First-principles data

HSE run on monoclinic zirconia, point defect Mo(Zr), charge +1, spin 1/2, about C1 symmetry, nucleus: Zr with 7 O at 2.03 to 2.28 Å, 3.32 Å from the atom with the most spin (remark: hardly checked against measurements for such a metal; the isotropic part lacks core polarization) finished: ⁹¹Zr dipolar hyperfine term T (A∥ = a_iso + 2T) = -0.61 MHz